First-principles data

Crystal; Case; Method; Remark; Estimated outward translational energy of the desorbed N atom after a recoil of 7.976 eV [eV]; Estimated outward translational energy of the desorbed N atom after a recoil of 10.61 eV [eV]
initially bare Mo(100), then modified (added N: 10.1 per nm²); recoil ejection of N from the surface, kick along the outward normal to the N atom, which has 5 N-Mo bonds to the surface and is outermost, 0.79 nm² cell at 0 K; r2SCAN molecular dynamics; not checked against measurements; 0.04; 3.00